Calculated properties

Within harmonic transition-state theory on rev-vdW-DF2, the reaction SiH3N(CH3)2* → SiH2N(CH3)2* + H* on Si-terminated IrSi(011) (axes b < a < c) precovered with 3.8 N(CH3)2 per nm² (supercell area of 1.57 nm²) (remark: this method missed its lab check on clean surfaces' barriers; the layer rearranges into a higher form than its reference, and a lower one may exist; any barrier to entering the layer is left out; may be too fast, as any rise to the separated fragments isn't counted) is found to have a log10 of the reactive uptake coefficient at 300 °C, excluding site blocking by the layer of -4.8.

the reaction Rh(MeCp)(chd)* → Rh(chd)* + (MeCp)* on Rh(111) precovered with 5.7 NH per nm² (1.57 nm² cell, chd: 1,3-cyclohexadiene) was studied in harmonic transition-state theory on optB88-vdW//rev-vdW-DF2 (remark: the same calculation in rev-vdW-DF2 missed its lab check on clean surfaces' barriers; the barrier may be far too high, as the path may not begin at the reactant's lowest pose; DFT didn't follow the whole path; may be too fast, as any rise to the separated fragments isn't counted), where its 200 °C forward rate constant, log10(k/s⁻¹) equals -3.0, its 300 °C forward rate constant, log10(k/s⁻¹) equals -0.3, its 400 °C forward rate constant, log10(k/s⁻¹) equals 1.5 and its log10 of the reactive uptake coefficient at 300 °C, excluding site blocking by the layer equals -9.2.